Simulation summary

At the DFT (r2SCAN) level, palladium substituting for rhodium (next to 4 Ni and 8 Rh) in tetragonal Rh$_3$Ni$_2$ [I4/mmm] (1 in 15) shows a density of states N(E) averaged over approximately E$_F$ ± 0.4 eV of 1.600 states/eV per atom.

At the mBEEF level, tetragonal TaMoN [P4/nmm] shows a density of states N(E) averaged over approximately E$_F$ ± 0.4 eV of 0.268 states/eV per atom.

According to PBEsol+D3(BJ), tin substituting for bismuth (site 2 of 2) in trigonal CuBi$_4$Te$_7$ [P$\bar{3}$m1] (1 in 12) has a density of states N(E) averaged over approximately E$_F$ ± 0.4 eV of 0.485 states/eV per atom.

At the DFT (r2SCAN) level, a neutral silicon monovacancy (site 1 of 2) in tetragonal RuCoNi$_2$Si$_8$ [I4/mmm] (24-atom cell) shows a density of states N(E) averaged over approximately E$_F$ ± 0.4 eV of 0.320 states/eV per atom.

At the DFT (r2SCAN) level, lead substituting for germanium (site 1 of 2) in cubic Fe$_2$AlGe [Pm$\bar{3}$m] (1 in 8) (remark: doubtful: the cells may be in different spin or electronic states, so their differences needn't come from the stated change) shows a density of states N(E) averaged over approximately E$_F$ ± 0.4 eV of 0.624 states/eV per atom.

At the r2SCAN-L level, cobalt substituting for nickel (next to 3 Ge and 3 Si) in monoclinic Pt$_4$Ni$_4$Ge$_5$Si$_3$ [Cm] (1 in 8) shows a density of states N(E) averaged over approximately E$_F$ ± 0.4 eV of 0.326 states/eV per atom.

At the rev-vdW-DF2 level, a neutral tantalum monovacancy in hexagonal TaWSe$_3$Te [P$\bar{6}$m2] (36-atom cell) shows a density of states N(E) averaged over approximately E$_F$ ± 0.4 eV of 0.379 states/eV per atom.

At the hybrid DFT (HSE06) level, a neutral Br vacancy (site 1 of 2) in Cs2IrClBr5 [I4mm] (36-atom cell) shows a density of states N(E) averaged over approximately E$_F$ ± 0.4 eV of 0.233 states/eV per atom, a degree of spin polarisation around E$_F$ of -21.39 %, a net spin magnetic moment per cell of 2.996 Bohr magnetons and a largest on-site spin moment of 0.668 Bohr magnetons.

According to DFT-PBEsol, tetragonal La$_3$Al$_2$O$_7$ [I4/mmm] has a density of states N(E) averaged over approximately E$_F$ ± 0.4 eV of 0.227 states/eV per atom.

According to DFT (LDA), triclinic PbGeSi$_{14}$C$_4$ [P1] has a density of states N(E) averaged over approximately E$_F$ ± 0.4 eV of 0.073 states/eV per atom.

At the r2SCAN+rVV10+SOC level, rhombohedral Ti$_2$Pt$_3$Zn$_2$ [R$\bar{3}$m] shows a density of states N(E) averaged over approximately E$_F$ ± 0.4 eV of 0.504 states/eV per atom.

According to DFT-PBEsol, a neutral cobalt antisite on the silicon site in tetragonal GdCo$_2$Si$_2$ [I4/mmm] (40-atom cell) has a density of states N(E) averaged over approximately E$_F$ ± 0.4 eV of 0.642 states/eV per atom, a degree of spin polarisation around E$_F$ of -0.35 %, a net spin magnetic moment per cell of 1.154 Bohr magnetons and a largest on-site spin moment of 7.018 Bohr magnetons.

At the r2SCAN+SOC level, palladium substituting for rhodium in cubic MgScRhZn [F$\bar{4}$3m] (1 in 8) shows a density of states N(E) averaged over approximately E$_F$ ± 0.4 eV of 0.560 states/eV per atom.

At the DFT-PBEsol level, a neutral cobalt monovacancy in tetragonal V$_2$Co$_2$Zn [P4/mbm] (30-atom cell) shows a density of states N(E) averaged over approximately E$_F$ ± 0.4 eV of 0.875 states/eV per atom.

According to BEEF-vdW, a neutral oxygen interstitial in tetragonal Pd$_5$Cu$_4$ [I4/mmm] (27-atom cell) has a density of states N(E) averaged over approximately E$_F$ ± 0.4 eV of 0.915 states/eV per atom.

At the DFT-PBEsol level, rhombohedral Sc$_4$Rh$_2$CoPd [R$\bar{3}$m] shows a density of states N(E) averaged over approximately E$_F$ ± 0.4 eV of 0.588 states/eV per atom.